DFT results

the gas-phase dissociative electron attachment e⁻ + Mo(CO)(CNMe) → Mo(CO)⁻ + CNMe, CNMe: methyl isocyanide by r2SCAN-D4//ωB97X-D3(BJ) (remark: not checked against measurements; a ground state's spin is unsure) → thermochemical threshold energy at 0 K 1.22 eV
gas-phase ion-pair dissociation e⁻ + BClBr₂ → BClBr⁺ + Br⁻ + e⁻ by B2GP-PLYP-D3(BJ)//ωB97X-D3(BJ) (remark: not checked against measurements) → thermochemical threshold energy at 0 K 8.15 eV